Calculations on an O atom (bonded to C and Si, and to Zr of the surface; accepting an H bond from O; one of 3 alike) of intact adsorbed Si(nPr)(OMe)3 on hydroxylated monoclinic ZrO$_{2}$(-111) surface (4.5 bridging OH/nm²) (0.75 nm⁻² coverage) with r2SCAN+rVV10 (remark: a bond of the surface opens) yield an internuclear distance of the oxygen-carbon bond of 1.43 angstrom, an internuclear distance of the oxygen-silicon bond of 1.71 angstrom, an O–Zr bond length to the surface of 2.57 angstrom, a r(H···A) as hydrogen-bond acceptor from O–H of 2.25 angstrom and a height along the surface normal, measured from the adsorbate-free slab's topmost heavy atom of 0.7 angstrom.
With r2SCAN, we obtain for the Mg-O pair ($\mathrm{Mg_{Si}}$–$\mathrm{O_{i}}$) in 4H-silicon carbide (4H host, defect with charge -1 and Cs point-group symmetry) an O-C bond distance at the defect site of 1.360 angstrom and a total spin magnetic moment of 1 μB.
With r2SCAN+rVV10, we obtain for an O atom (in a molecule with no bond to the surface; bonded to C and P; one of 3 alike) of intact adsorbed PO(OMe)3 on α-cristobalite SiO2(101) with 4.9 single silanols per nm² (coverage 0.61 per nm²) an internuclear distance of the oxygen-carbon bond of 1.45 angstrom, an internuclear distance of the oxygen-phosphorus bond of 1.56 angstrom and a height along the surface normal, measured from the adsorbate-free slab's topmost heavy atom of 2.5 angstrom.
Calculations on an O atom (bonded to C, and to Si of the surface) of intact adsorbed hexafluoroacetylacetone (enol) on amorphous Si$_{2}$N$_{2}$O with surface densities of 1.7 NH$_{2}$, 3.4 OH and 3.4 NH per nm² (0.85 nm⁻² coverage) with r2SCAN+rVV10 (remark: one small patch, and a learned potential made the glass; the surface is metastable, as it has a lower form; at best metastable, as a reacted form is lower) yield an internuclear distance of the oxygen-carbon bond of 1.32 angstrom, an O–Si bond length to the surface of 1.81 angstrom and a height along the surface normal, measured from the adsorbate-free slab's topmost heavy atom of -0.6 angstrom.
Calculations on an O atom (in C9H21O3Ti; bonded to C and Ti, and to Ti of the surface; one of 2 alike) of the adsorbed product of the step Ti(OiPr)4 → Ti(OiPr)3* + OiPr* on bare (101) surface of anatase TiO$_{2}$ (0.86 nm⁻² coverage) with r2SCAN+rVV10 (remark: the product may have lower forms) yield an internuclear distance of the oxygen-carbon bond of 1.45 angstrom, an internuclear distance of the oxygen-titanium bond of 1.93 angstrom, an O–Ti bond length to the surface of 2.15 angstrom and a height along the surface normal, measured from the adsorbate-free slab's topmost heavy atom of 1.3 angstrom.
With r2SCAN+rVV10, we obtain for an O atom (in C4H10AlO4; bonded to C and O; accepting an H bond from O) of the adsorbed product of the step O-AlMe(OiPr)* + O3 → O-Al(OiPr)(OOOMe)* (earlier: AlMe2(OiPr) monomer binds at O-H and loses Me as CH4) on hydroxyl-terminated α-Al$_{2}$O$_{3}$(0001) at a bridging OH coverage of 15.3 nm⁻² (0.73 nm⁻² coverage) (remark: the product may have lower forms) an internuclear distance of the oxygen-carbon bond of 1.42 angstrom, a d_O-O of 1.47 angstrom, a r(H···A) as hydrogen-bond acceptor from O–H of 2.00 angstrom and a height along the surface normal, measured from the adsorbate-free slab's topmost heavy atom of 2.5 angstrom.
Calculations on an O atom (bonded to C and Ge) of intact adsorbed Ge(OMe)4 on clean Cu(111) (1.14 nm⁻² coverage) with r2SCAN+rVV10 (remark: at best metastable, as a reacted form is lower) yield an internuclear distance of the oxygen-carbon bond of 1.42 angstrom, an internuclear distance of the oxygen-germanium bond of 1.79 angstrom and a height along the surface normal, measured from the adsorbate-free slab's topmost heavy atom of 3.9 angstrom.
With r2SCAN+rVV10, we obtain for an O atom (in C5MoO5; bonded to C and Mo) of reacted Mo(CO)6 (split into C5MoO5 (on Ni) and CO (on Ni)) on bare Ni(111) (coverage 1.20 per nm²) (remark: other products may be lower) an internuclear distance of the oxygen-carbon bond of 1.22 angstrom, an internuclear distance of the oxygen-molybdenum bond of 2.29 angstrom and a height along the surface normal, measured from the adsorbate-free slab's topmost heavy atom of 2.5 angstrom.
With r2SCAN+rVV10, we obtain for an O atom (in C2H5O; bonded to C, and to 2 In of the surface) of the adsorbed product of the step OH* + EtOH → OEt* + H2O on hydroxylated bixbyite In$_{2}$O$_{3}$(111) substrate with 3.4 × 10¹⁴ bridging OH groups/cm² (0.56 nm⁻² coverage) (remark: the product may have lower forms) an internuclear distance of the oxygen-carbon bond of 1.40 angstrom, a shortest O–In bond length to the surface of 2.23 angstrom, an O-In bond length to surface (max) of 2.28 angstrom and a height along the surface normal, measured from the adsorbate-free slab's topmost heavy atom of 0.0 angstrom.
Calculations on an O atom (bonded to C, and to 2 Ta of the surface) of intact adsorbed hexafluoroacetylacetone (enol) on clean Ta(110) (0.81 nm⁻² coverage) with r2SCAN+rVV10 yield an internuclear distance of the oxygen-carbon bond of 1.42 angstrom, a shortest O–Ta bond length to the surface of 2.09 angstrom, an O-Ta bond length to surface (max) of 2.13 angstrom and a height along the surface normal, measured from the adsorbate-free slab's topmost heavy atom of 1.6 angstrom.
With r2SCAN+rVV10, we obtain for an O atom (bonded to C and Ti) of intact adsorbed Ti(OMe)4 on amorphous HfO2 with 6.7 OH per nm² (coverage 0.84 per nm²) (remark: one small patch, and a learned potential made the glass; a bond of the surface opens) an internuclear distance of the oxygen-carbon bond of 1.40 angstrom, an internuclear distance of the oxygen-titanium bond of 1.80 angstrom and a height along the surface normal, measured from the adsorbate-free slab's topmost heavy atom of 0.9 angstrom.
With r2SCAN+rVV10, we obtain for an O atom (bonded to C, and to Ta of the surface; one of 2 alike) of intact adsorbed CO2 on bare cubic TaN(100), distorted (coverage 0.65 per nm²) (remark: the thin slab distorts; the surface is metastable, as it has a lower form; a bond of the surface opens) an internuclear distance of the oxygen-carbon bond of 1.37 angstrom, an O–Ta bond length to the surface of 1.97 angstrom and a height along the surface normal, measured from the adsorbate-free slab's topmost heavy atom of 1.4 angstrom.